DFT results

When LaBi2IO8 [Cmmm, no. 65] is calculated with r2SCAN, the energy offset between the first and second valence bands is 0.98 eV.

When calcium telluride [P6_3/mmc, no. 194] is calculated with r2SCAN+rVV10, the energy offset between the first and second valence bands is 0.00 eV.